Computed values

Formula & Symmetry & Method & Result \\
\hline
tetragonal Nb₁₄MoIn & P4/mmm, tetragonal & r2SCAN meta-GGA & theoretical E_gap 0.00 eV \\
hexagonal Zr₆CoP₂ & P6̄2m, hexagonal & r2SCAN meta-GGA & absorption cross section per unit volume of a small sphere in water from 400 to 700 nm 15 μm²/μm³; absorption cross section per unit volume of a small sphere in water from 700 to 1350 nm 4.2 μm²/μm³ \\